DFT results

compound  symmetry  theory  result
RuSbO4  I4_1md  r2SCAN  energy relative to competing phases -8 meV per atom
monazite-type CaSO4  P21/c  r2SCAN  energy relative to competing phases 28 meV per atom
CrBrCl  Pmn2_1  r2SCAN+rVV10  energy relative to competing phases 14 meV per atom
Ca3Pt2Cu2Si4  Immm  r2SCAN  energy relative to competing phases 36 meV per atom
P  Pm-3m  r2SCAN+rVV10  energy relative to competing phases 107 meV per atom
LiSc5S8  P-1  r2SCAN  energy relative to competing phases 6 meV per atom
Na2CdH4  Ama2  r2SCAN  energy relative to competing phases 40 meV per atom
TaVMn  Imma  r2SCAN  energy relative to competing phases 5 meV per atom; density of states at the Fermi energy 0.51 per eV per atom